| Formula | Symmetry | Case | Theory | D(E) averaged from about 0.4 eV below to about 0.4 eV above E_F [states/eV per atom] |
|---|---|---|---|---|
| CaPt₂B₂C | I4/mmm, no. 139 | neutral B vacancy defect, 30-atom cell | PBEsol | 0.225 |
| Hf₃CN₂ | P4/mmm, no. 123 | Sn at the Hf position (next to 2 C and 4 N), 1 in 24 | PBEsol | 0.245 |